Simulation summary

| Crystal | System | Method | Remark | d_avg of the bonds involved in the stretching mode [Å] | Cartesian force constant of the bonded pair projected onto the bond axis [eV/Å²] |
|---|---|---|---|---|---|
| Q³ α-cristobalite SiO₂(101) surface (4.9 SiOH nm⁻²) | band of the C-C stretch of CH3 bonded to C (one mode per cell) at the reacting site after the step O-MoCl4* + AlEt3 → O-MoEtCl3* + AlEt2Cl (earlier: MoCl5 binds at O-H and loses Cl as HCl), lateral cell size 1.6 nm² | r2SCAN+rVV10 | the product may have lower forms | 1.524 | 17.1 |